r²SCAN + Kubo-Greenwood on PBEsol geometries predicts that S randomly substituted for Ir in Ir (space group Fm-3m) (5.8 per 100 lattice sites, atoms at rest, averaged over directions) (remark: not fully relaxed) has a residual resistivity of 28.6 μΩ cm and a residual resistivity per defect concentration of 5.0 μΩ cm per % of sites.
rev-vdW-DF2 gives SiHCl2 on the Ni/Si-terminated (111) surface of NiSi at an initial Cl coverage of 6.9 atoms nm⁻² (1.16 nm² cell) (remark: this method missed its lab check on clean surfaces) a formation energy (against HCl(g), SiH4(g) and H2(g)) of -1.80 eV and a change in adsorption energy from the clean surface (positive if weaker) of 0.85 eV.
r²SCAN+rVV10 predicts that the reaction O-H* + Si2Cl6 + NH3 → O-Si(SiCl3)Cl2* + NH3·HCl (first ligand exchange; SiCl3 = trichlorosilyl) on (101)-oriented alpha-cristobalite SiO2 with a silanol number of 4.9 OH/nm2 (all single silanols) (1.63 nm² cell) has a highest occupied level of the slab (before the step, relative to vacuum) of -8.31 eV and a lowest unoccupied level of the slab (before the step, relative to vacuum) of -1.60 eV.
HSE06 band edges on the r²SCAN+rVV10 line-up predicts that a shorted capacitor of wurtzite Al0.86Sc0.14N (0001) between Ta(111) electrodes (8 cation planes thick, ordered alloy with zigzag chains of the rarer cation, bcc Ta strained to fit the film, abrupt single-domain model) (remark: this method missed its lab check; an electrode reconstructed) has an electron barrier (interface that the polarization points away from) of 1.97 eV, an electron barrier (interface that the polarization points toward) of 1.91 eV, a hole barrier (interface that the polarization points away from) of 2.73 eV and a hole barrier (interface that the polarization points toward) of 2.79 eV.
ωB97M-V//r²SCAN+rVV10 gives the ligand transfer F* + Zn(CH3)2 → CH3* + ZnF(CH3), which hands CH3 to a top Hf atom (originally bonded to 6 F) on amorphous HfF4 (1.39 nm² cell) (remark: not checked against measurements; one site of one small amorphous model) an adsorption energy before reaction (negative if bound) of -0.62 eV, a reaction energy (from the separated reactants to the separated products) of 1.19 eV, a reaction energy (from the separated reactants to the adsorbed products, before desorption) of -0.67 eV and a desorption energy of the gaseous product of 1.87 eV.
LAK on r²SCAN geometries gives an In atom (with a share of the trapped electrons; neighbours O at 2.17, 2.22 and 2.23 Å; nearest metal Zn at 2.58 Å; 1.42 Å from the defect) at an O vacancy with one H 2.7 Å away (charge -1; as H on metal; the missing O was bonded to 1 In and 3 Zn; the metals nearest to the vacant site are In at 1.4 Å, Zn at 2.2 Å, Zn at 2.4 Å, Zn at 3.0 Å and In at 3.2 Å) in InGaZnO4 (amorphous) (remark: such values missed their lab check, which had only other elements; a learned potential made the glass; metals trap two of the electrons, and in HSE06 such forms are almost never as stable as charge +1; includes a lasting rearrangement of the glass) a quadrupole coupling C_Q of ¹¹⁵In of -299 MHz and a field-gradient asymmetry η of 0.42.
DD-PBE0 on HSE06 geometries gives the vacancy–S complex (V_Ga–S_O) in monoclinic Ga2O3 (charge 0, spin 1/2, on the Ga site with 4 O at a mean 1.84 Å and the O site with 3 Ga at a mean 1.87 Å, about C1 symmetry, nucleus: S with 1 O at 1.60 Å and 1 Ga at 2.30 Å, part of the defect and with the most spin) (remark: a lower, rearranged state exists; the isotropic part lacks core polarization) an isotropic ³³S hyperfine coupling a of 120 MHz and an axial ³³S hyperfine coupling b (A∥ = a + 2b) of 63.0 MHz.
RPBE ΔSCF on r²SCAN+rVV10 geometries gives a C atom (bonded to 3 C and Ru; one of 3 alike) of intact adsorbed (2,4-dimethylpentadienyl)(ethylcyclopentadienyl)ruthenium on clean Ru(0001) (coverage 0.99 per nm²) (remark: not checked against measurements; partly dissociated, with a bond stretched by over 18%) a core-level C 1s binding-energy shift (relative to C bonded to 3 C and Ru in gaseous Ru(EtCp)(dmpd), a mean over 3 such atoms, after adding the adsorbate-free surface's work function) of -0.44 eV.
r²SCAN gives the 12 O atoms (those within 4 Å of the defect) at interstitial H (charge -1; as H on metal; nearest metals Zn at 1.6 Å, Ga at 1.8 Å, Ga at 2.6 Å, Ga at 3.2 Å and In at 3.2 Å) in non-crystalline In–Ga–Zn oxide with [In]:[Ga]:[Zn] = 1:2:1 (remark: not checked against measurements; a learned potential made the glass; usually not the lowest form at this charge; includes a lasting rearrangement of the glass; without the cell's charged background, about 0.2 eV higher per unit of positive charge) a mean initial-state O 1s binding-energy shift (relative to the same atoms without the defect) of -0.23 eV.
B3LYP-D4/C-PCM predicts that the second transition state in the aqueous oxidation of the Ge-Si bond of GeH2-Si on an edge of a ten-atom cage cut from silicon and capped with H, as on a (100) face, with Si elsewhere (a cluster model of SiGe) by peracetic acid (3 further explicit waters, etchant at 1 mol/L, multistep oxidation; at this point: Ge-O forms, Ge-Si breaks, O-O breaks and H transfer) has a Ge-Si distance (bond to the leaving group) of 2.494 Å, a magnitude of the imaginary frequency of 421 cm-1, a Ge-O distance (forming bond) of 2.625 Å and an angle between the forming bond and the bond to the leaving group of 41 degrees.
r²SCAN gives a Zn atom (bonded to 5 O at 1.91 to 2.22 Å) in non-crystalline In–Ga–Zn oxide with [In]:[Ga]:[Zn] = 3:2:1 (defect-free, quenched sample 5) (remark: such values missed their lab check; a learned potential made the glass) a quadrupole coupling C_Q of ⁶⁷Zn of -14.0 MHz and a field-gradient asymmetry η of 0.82.
PBE0-D3(BJ) on r²SCAN+rVV10 geometries predicts that the reaction Al-O + NH3 → Al-NH2 + H-O of one molecule with one Al-O bond in amorphous phase of Al3O3N (at one 1.98 Å bond picked for a low transition state, with the attacked Al bonded to 4 O and 1 N, and the leaving O to 3 Al at angles of 89° and 138° to the bond) (remark: not checked against measurements; a learned potential made the glass; other bonds change too; the search is unsure in glasses with a metal) has an energy of the molecule beside the bond before it reacts (relative to the free gas and the empty glass) of 0.24 eV.
r²SCAN predicts that Ag migration by the vacancy mechanism in Hf (space group P63/mmc) (on Hf's site, paired with a vacancy of Hf) has a magnetic moment of Ag (in the lowest state) of 0.01 μB, a relaxation volume (in the lowest state) of -13.7 Å³ and a shortest Ag-Hf distance (in the lowest state) of 3.06 Å.
rev-vdW-DF2//r²SCAN+rVV10 gives ZrCl4 on AlN(10-10) with OH on all top Al sites and H on all top N sites, one per site (coverage 1.08 per nm², intact) (remark: not checked against measurements; the surface is metastable, as it has a lower form) an adsorption energy (negative if bound) of -2.03 eV.
HSE gives the vacancy–Se complex (V_Ga–Se_As) in zinc-blende GaAs (space group F-43m) (charge 0, spin 1, about Cs symmetry, nucleus: As with 3 Ga at 2.44 to 2.47 Å, 3.63 Å from the atom with the most spin) (remark: the ground state is unsure; the isotropic part lacks core polarization; in a test radical the isotropic part was over 25% off the all-electron value) an isotropic ⁷⁵As hyperfine coupling a of 249 MHz and an axial ⁷⁵As hyperfine coupling b (A∥ = a + 2b) of 38.7 MHz.
r²SCAN+rVV10 predicts that a C atom (in C8H24HfN4; bonded to 3 H and N; C-N 1.44 Å; one of 6 alike) of reacted Hf(NMe2)4 (turned into C8H24ClHfN4 (with Cl from the slab, on Si)) on Si0.5Ge0.5(100)-2×1 with 1 ML of Cl (one on every dimer atom) (coverage 0.82 per nm²) (remark: one random arrangement of the alloy; other products may be lower) has a shortest bond length C-H of 1.09 Å, a longest bond length C-H of 1.10 Å and a height above the adsorbate-free surface's top heavy atom of 3.5 Å.
HSE gives O on C's site next to Ti on Si's site in 4H-SiC (space group P63mc) (4H polytype, charge +1, spin 1/2, on the hexagonal site of C and the quasi-cubic site of Si, about Cs symmetry, nucleus: Si with 3 C at 1.83 to 1.86 Å and 1 O at 1.92 Å, 3.04 Å from the atom with the most spin) (remark: the isotropic part lacks core polarization) an isotropic ²⁹Si hyperfine coupling a of -8.76 MHz and an axial ²⁹Si hyperfine coupling b (A∥ = a + 2b) of 0.17 MHz.
HSE06 + a hydrogenic model with r²SCAN's band mass gives an Er dopant on a Cd site (Er_Cd) in hexagonal CdSe (remark: spin-orbit coupling matters here, and is left out; this method missed its lab check; 4f levels left out) a transition level above valence band (+1/0) of 1.57 eV and a transition level below conduction band (+1/0) of 0.02 eV.
ωB97M-V/SMD//B3LYP-D4 predicts that the oxidation of the Si-C bond of Si(OSiH3)2(OH)-CH3, a molecular model of low-k SiOCH, by H2O2 with added F⁻ ion in aqueous solution (3 further explicit waters, etchant at 1 mol/L, its parts already together, multistep oxidation) (remark: this method missed its lab check; probably too high, as this functional overestimates saddles with a long O-O bond) has a Gibbs energy of the second transition state relative to the separated reactants (C-O forms, Si-C breaks, O-O breaks and H transfer, 25 °C) of 162.5 kJ/mol.
r²SCAN gives a Ga atom (bonded to 4 O at 1.81 to 1.88 Å) (the lower in coupling of 2 such) in amorphous Ga-Zn oxide (Ga:Zn = 1:5) (defect-free, quenched sample 5) (remark: such values missed their lab check; a learned potential made the glass) a quadrupole coupling C_Q of ⁷¹Ga of -12.4 MHz and a field-gradient asymmetry η of 0.35.
ωB97M-V//ωB97X-D3(BJ) gives the gas-phase dissociative ionization e⁻ + Sc(NEtMe)2(OH) → Sc(NEtMe)2 + OH⁺ + 2 e⁻ (remark: not checked against measurements) a thermochemical threshold energy at 0 K of 18.56 eV.
PBEsol on r²SCAN geometries predicts that Ti_i in amorphous Ir45Ta55 (relaxed from the largest voids, mean over sites) (remark: not checked against measurements; a learned potential made the glass) has a solution energy (against bulk Ti) of -0.30 eV and a solution energy at the easiest hop's saddle (against bulk Ti) of 1.13 eV.
r²SCAN+rVV10 gives a shorted capacitor of polar (Pca21) Hf0.5Zr0.5O2 (001) between Ti-ended TiN(111) electrodes (8 cation planes thick, ordered alloy, rock-salt TiN strained to fit the film, abrupt single-domain model, polarization counted from cubic fluorite, with Zr in place of all the outermost cations at its top interface, polarized away from the top interface) (remark: not checked against measurements; the film became distorted at an interface) an out-of-plane polarization in the film's middle as a share of the bulk's of 89 %.
transition-state theory with Eckart tunneling on CCSD(T)//ωB97X-D3(BJ) predicts that the gas-phase protolysis MoF5 + CH3OH → Mo(CH3O)F4 + HF (remark: the same calculation in ωB97M-V missed its lab check on rates; overstated, as the saddle lies below the reactants; its basis overbinds saddles with such heavy atoms, so the barrier is probably too low) has a log10 of the rate constant in cm³ molecule⁻¹ s⁻¹ (100 °C, high-pressure limit) of -11.2, a log10 of the rate constant in cm³ molecule⁻¹ s⁻¹ (200 °C, high-pressure limit) of -11.9, a log10 of the rate constant in cm³ molecule⁻¹ s⁻¹ (300 °C, high-pressure limit) of -12.3 and a log10 of the rate constant in cm³ molecule⁻¹ s⁻¹ (400 °C, high-pressure limit) of -12.6.
r²SCAN-D4//ωB97X-D3(BJ) predicts that Sc(N(CH3)2)3 + OH → Sc(CH3NCH2)(N(CH3)2)2 + H2O (gas-phase abstraction) (remark: the same calculation in ωB97M-V missed its lab check on transition metals' reaction enthalpies) has a reaction enthalpy at 298 K of -155.1 kJ/mol.
r²SCAN predicts that Ni at the coincidence interface of Ru(0001) with TiN(001) (one solute atom per 1.01 nm², matched at 16:11 surface cells, rotated by 4.3°, TiN strained by 3.1% and -0.2%) (remark: this method missed its lab check; an idealized interface, with no sites tried inside the TiN) has a Rice-Wang change in the work of separation per solute atom (negative if embrittling) (solute on the TiN fracture surface) of 2.84 eV and a change in the work of separation per area (solute on the TiN fracture surface) of 0.45 J/m².
RPBE//r²SCAN+rVV10 gives the etch step (*Si)2(*SiF)SiF → the surface without it + SiF2(g) (SiF2 leaving, with its neighbour's F; doped with P; P in place of a subsurface Si, two bonds from the site) on Si(100)-2×1 with the dangling bond of every dimer atom saturated by one F (1.18 nm² cell) (remark: not checked against measurements; a state is metallic, and so sensitive to the k-mesh) a reaction energy (to the separated products, at the best site found) of 3.09 eV.
rev-vdW-DF2 gives the reaction Co(Me-amd)* + H* → Co* + HMe-amd* on Co/Si-terminated CoSi2(110) (HMe-amd: N,N'-dimethylacetamidine, Me-amd: N,N'-dimethylacetamidinate) (remark: this method missed its lab check) an activation barrier from the separately adsorbed reactants of 1.04 eV.
RPBE on r²SCAN geometries predicts that Na migration by the vacancy mechanism in ZrSi2 (space group Cmcm) (on Si's site, paired with a vacancy of Si, axes c < a < b) (remark: not checked against measurements; activation energies built on it missed their lab check) has a migration barrier (along [100]) of 1.06 eV, a upper bound on the migration barrier (within the (010) plane) of 1.08 eV, a upper bound on the migration barrier (in all three dimensions) of 1.97 eV and a top of the highest hop in which the guest moves (above the lowest guest-vacancy pair) of 1.06 eV.
HSE gives the Zn–Be complex (Zn_Ga–Be_Ga) in alpha-GaN (charge -1, spin 1/2, about C1 symmetry, nucleus: Ga with 4 N at 1.94 to 1.95 Å, 1.95 Å from the atom with the most spin) a quadrupole coupling eQVzz/h of ⁶⁹Ga of 6.54 MHz, a field-gradient asymmetry η of 0.80, a net spin on the atom (in its Voronoi cell) of -0.005 electrons, a net s spin on the atom (in its PAW sphere) of -0.006 electrons, a net p spin on the atom (in its PAW sphere) of -0.010 electrons and a net d spin on the atom (in its PAW sphere) of 0.009 electrons.
GGA-PBEsol gives Al(111) with Mg in a quarter of its top layer (remark: the added element's arrangement is assumed) a work function of 3.79 eV.
HSE gives the Si–Lu complex (Si_Hf–Lu_Hf) in monoclinic HfO2 (space group P21/c) (charge 0, spin 1/2, about C1 symmetry, nucleus: Si with 5 O at 1.67 to 1.84 Å, part of the defect, 2.95 Å from the atom with the most spin) (remark: a lower, rearranged state exists; the isotropic part lacks core polarization) a principal ²⁹Si hyperfine value (smallest in size) of 17.8 MHz, a principal ²⁹Si hyperfine value (middle in size) of 18.7 MHz and a principal ²⁹Si hyperfine value (largest in size) of 19.2 MHz.